First-principles data

compound  symmetry  case  expt.  theory  remark  surface energy [J m-2]
Ga2PAs (11-20)  R-3m, no. 166  9.8 Å slab  -  PBEsol  -  0.79
Cr2AlC  R-3m  (11-20) surface, 4.2 Å film  -  PBEsol  -  2.92
ScTaGa  P4/nmm  (001) surface, 14.9 Å film  -  r2SCAN+D3(BJ)-ATM  -  1.16
V3Mo2Ru (010)  Cmmm, no. 65  19.2 Å slab  -  PBEsol  -  3.01
MoCo3Si5 (11-20)  P3m1, no. 156  7.5 Å slab  -  LDA  doubtful: it includes the strain energy of another functional's geometry  2.35
Ti (11-20)  R-3m, no. 166  7.2 Å slab  Ti (P63/mmc): mean surface energy = 1.7 J/m²  LDA  doubtful: it includes the strain energy of another functional's geometry  2.18
NbW2Mo (110)  Fm-3m, no. 225  11.2 Å slab  -  HSEsol+SOC  doubtful: it includes the strain energy of another functional's geometry  3.56
YAgSi (010)  Pnma, no. 62  8.3 Å slab  -  HSE06  doubtful: it includes the strain energy of another functional's geometry  1.51
KCdBiCl6 (11-20)  P312, no. 149  6.9 Å slab  -  PBEsol  -  0.17
Ti2NbVO8 (010)  Imm2, no. 44  9.8 Å slab  -  PBEsol  -  0.65
La2RuPd  Fm-3m  (110) surface, 10.1 Å film  -  PET-OMat-S (machine-learned potential)  -  0.66
Pt2CuAl (100)  I4/mmm, no. 139  8.0 Å slab  -  r2SCAN  -  2.07
Ca5Ag (100)  C2/m, no. 12  12.1 Å slab  -  r2SCAN+rVV10  doubtful: it includes the strain energy of another functional's geometry  0.59
SrIrIn2 (001)  Cmcm, no. 63  8.0 Å slab  -  LDA  doubtful: it includes the strain energy of another functional's geometry  1.17
CdZn3S3Se (010)  Cm, no. 8  3.9 Å slab  -  PET-OMat-S (machine-learned potential)  -  0.26
TiMn2Ga5 (100)  I4/mmm, no. 139  9.5 Å slab  -  MACE-MPA-0 (machine-learned potential)  -  1.26
RbSnCl2I (001)  P2_1/m, no. 11  8.2 Å slab  -  HSE06  -  0.03
VRu2Zn (110)  Fm-3m, no. 225  4.2 Å slab  -  SevenNet-0 (machine-learned potential)  -  1.91
Ga2BAs3 (100)  I-4m2, no. 119  3.8 Å slab  -  MS-PBEl  doubtful: it includes the strain energy of another functional's geometry  0.48
TaGe (001)  P2_13, no. 198  10.2 Å slab  -  r2SCAN  -  1.99
Li2CaI4  C2/m  (110) surface, 13.0 Å film  -  r2SCAN  -  0.19
Co2AgAl4 (11-20)  R3m, no. 160  4.2 Å slab  -  r2SCAN  doubtful: it includes the strain energy of another functional's geometry  1.39
Cs2N3Br  P4/mbm  (100) surface, 12.5 Å film  -  LAK  doubtful: it includes the strain energy of another functional's geometry  0.22
Ti2Ni3Cu3 (10-10)  R32, no. 155  7.8 Å slab  -  HSE06  doubtful: it includes the strain energy of another functional's geometry  2.12
Hf3Ti3Ge2Si (10-10)  P-62m, no. 189  18.1 Å slab  -  HSE06  doubtful: it includes the strain energy of another functional's geometry  2.42
RbO4Br (100)  Pnma, no. 62  14.1 Å slab  -  SCAN  doubtful: it includes the strain energy of another functional's geometry  0.21
chalcopyrite AgInSe2 (110)  -  8.6 Å slab  -  WC  doubtful: it includes the strain energy of another functional's geometry  0.33
NaCa3Bi2H (100)  Immm, no. 71  6.9 Å slab  -  PET-OMAD-S (machine-learned potential)  -  0.80
Ir2InGa (110)  P4/mmm, no. 123  8.4 Å slab  -  r2SCAN+SOC  -  1.62
Mg2GeSiO6 (010)  P2_1/c, no. 14  5.0 Å slab  -  PBEsol  -  1.26
Co2PtNi (100)  I4/mmm, no. 139  5.4 Å slab  -  WC  doubtful: it includes the strain energy of another functional's geometry  2.90
Hf2TaSi2 (100)  P4/mbm, no. 127  6.8 Å slab  -  r2SCAN  -  2.79